DFT results

RuNi4 [I4/m], (110)-oriented surface, 7.9 Å thick film
functional: GGA-PBEsol
work function: 4.72 eV

Ba2SnBi2 [C2/m]
functional: GGA-PBEsol
volume: 38.3 Å³ per atom

CsYHgSe3 [Cmcm], (110)-oriented surface, 12.2 Å thick film
functional: GGA-PBEsol
surface energy: 0.35 J/m²

ZnInGaSe3Te [P1], neutral gallium-on-tellurium antisite defect, 35-atom supercell
functional: r2SCAN+D4
net spin moment of the cell: 1 μB
largest spin moment on one atom: 0.155 μB

scandium sesquiselenide (Sc2Se3) [C2/c], substitutional titanium impurity at the scandium site (site 1 of 2), 1/12 substitution
functional: r2SCAN+rVV10
remark: doubtful: it includes the strain energy of another functional's geometry
substitution energy: 1.87 eV

La2Ni3ZnSi4 [P-4m2], neutral silicon self-interstitial, 30 atoms per supercell, pure elements as reference
functional: r²SCAN
formation energy: 1.83 eV

In5Ga3Te4Se4 [Pm], Br substituting for Te (site 4 of 4), 1 in 8
functional: rev-vdW-DF2
remark: doubtful
net spin moment of the cell: 0.111 μB
largest spin moment on one atom: 0.014 μB

Fe5Ni6Ge [Immm], (001)-oriented surface, 10.5 Å thick film
functional: HSE
remark: doubtful: it includes the strain energy of another functional's geometry
surface energy: 2.21 J/m²

cubic quadruple perovskite CaMn7O12, substitutional fluorine impurity at the oxygen site, dopant: F, 8.33%
functional: GGA-PBEsol
remark: not the ground state
density of states within about 0.4 eV of the Fermi level: 0.430 states/eV per atom
spin polarisation near the Fermi level: -18.28 %
net spin moment of the cell: 27.45 μB
largest spin moment on one atom: 3.450 μB

K2NaIrH6 [Fm-3m]
functional: MVS
mean electron effective mass: 0.53 electron masses

Zr3SSe3Te2 [P3m1], substitutional antimony impurity at the tellurium site (site 1 of 2), 1/8 substitution
functional: r2SCAN+D3(BJ)
density of states within about 0.4 eV of the Fermi level: 0.213 states/eV per atom

L12 MnNi3 [Pm-3m], Ir substituting for Ni, 1 in 24
functional: r²SCAN
density of states within about 0.4 eV of the Fermi level: 0.692 states/eV per atom
spin polarisation near the Fermi level: -18.75 %
net spin moment of the cell: 43.54 μB
largest spin moment on one atom: 3.624 μB